Crystal & Symmetry & System & Functional & Theoretical widest gap near the Fermi level [eV] & Theoretical gap between filled and empty levels [eV] \\
\hline
In$_{3}$GaAl$_{2}$N$_{6}$ & P1 & - & HSEsol & 2.029 & 2.029 \\
Hf3ZrO8 & P1 & neutral O vacancy (site 7 of 8), 24-atom cell & DFT-PBE & 2.614 & 1.101 \\